r²SCAN gives Cu₆Hf₂Y (P6/mmm, No. 191) a states at Fermi level with spin-orbit coupling of 0.60 per eV per atom and a cohesive energy with spin-orbit coupling of 4.51 eV/atom.

r²SCAN predicts that Pt₃Sr₃Zn (Cmcm, No. 63) has a states at Fermi level with spin-orbit coupling of 0.41 per eV per atom.

r²SCAN gives La3IrSn (Pnma) a states at Fermi level with spin-orbit coupling of 0.72 per eV per atom.

r²SCAN predicts that Ge₂Hf₂TaV (Immm, No. 71) has a states at Fermi level with spin-orbit coupling of 0.42 per eV per atom.

r²SCAN+rVV10 gives Bi₂Ga₂In (P4/mbm, No. 127) a states at Fermi level with spin-orbit coupling of 0.43 per eV per atom.

r²SCAN gives Co₂InNp₂ (P4/mbm, No. 127) a states at Fermi level with spin-orbit coupling of 1.07 per eV per atom.

r²SCAN gives Cu₂F₇KTl₂ (I4/mmm, No. 139) a states at Fermi level with spin-orbit coupling of 0.15 per eV per atom.

r²SCAN predicts that Hf₂InP (R-3m, No. 166) has a states at Fermi level with spin-orbit coupling of 0.28 per eV per atom.